DFT results

We ran DFT-r2SCAN on LaCu2In in Pmma and found that its maximum ρλ over the transport axes is 19.9 ×10⁻¹⁶ Ω m² and its transport spin polarization Pt is 4 %. When hexagonal Sc2In in P63/mmc is calculated with DFT-r2SCAN, the maximum ρλ over the transport axes is 26.6 ×10⁻¹⁶ Ω m² and the transport spin polarization Pt is 46 %.